Simulation summary

At the r²SCAN level, substitutional Cd on the Ti site in C54 titanium disilicide in Fddd (1-in-12 replacement) shows a density of states within about 0.4 eV of the Fermi energy of 0.344 states/eV per atom. According to rev-vdW-DF2, the neutral W vacancy (site 1 of 2) in ordered Ta0.5Nb0.5WS4 in P3m1 (36 atoms per supercell) has a density of states within about 0.4 eV of the Fermi energy of 0.416 states/eV per atom. At the PBEsol level, the neutral Ne interstitial in ordered LaHf0.5Zr0.5Pt in C2/c (24 atoms per supercell) shows a density of states within about 0.4 eV of the Fermi energy of 0.856 states/eV per atom. At the r2SCAN+D3(BJ) level, substitutional Ga on the Si site in CuYSi in Pmmm (1-in-8 replacement) shows a density of states within about 0.4 eV of the Fermi energy of 0.462 states/eV per atom. At the HSE06 level, Al4NiPt4Ru3 in Cm shows a density of states within about 0.4 eV of the Fermi energy of 0.493 states/eV per atom. At the r²SCAN level, a neutral Ni-on-Ru antisite in Al4Cu2NiRu in Amm2 (32 atoms per supercell) shows a density of states within about 0.4 eV of the Fermi energy of 0.315 states/eV per atom. At the r2SCAN+D3(BJ) level, MoBaO3 in R-3m shows a density of states within about 0.4 eV of the Fermi energy of 0.383 states/eV per atom, a spin polarisation near the Fermi level of 31.42 % and a largest atomic spin magnetic moment of 0.993 Bohr magnetons. According to BEEF-vdW, substitutional Co on the Ge site in D019 Fe3Ge in P6_3/mmc (1-in-6 replacement) has a density of states within about 0.4 eV of the Fermi energy of 0.994 states/eV per atom, a spin polarisation near the Fermi level of -15.32 %, a total spin magnetic moment of the cell of 38.76 Bohr magnetons and a largest atomic spin magnetic moment of 2.125 Bohr magnetons. At the PBEsol level, SnGe2 in I-4m2 shows a density of states within about 0.4 eV of the Fermi energy of 0.084 states/eV per atom. According to r²SCAN, substitutional Ag on the In site in In6AuSr2 in P-3m1 (1-in-36 replacement) has a density of states within about 0.4 eV of the Fermi energy of 0.481 states/eV per atom. According to r2SCAN+rVV10, substitutional Co on the Ir site (site 1 of 3) in InIr4Ca2Ge3 in C222 (1-in-12 replacement) has a density of states within about 0.4 eV of the Fermi energy of 0.414 states/eV per atom. At the HSE06 level, substitutional Ge on the Pt site in L11 CuPt (1-in-16 replacement) shows a density of states within about 0.4 eV of the Fermi energy of 0.361 states/eV per atom.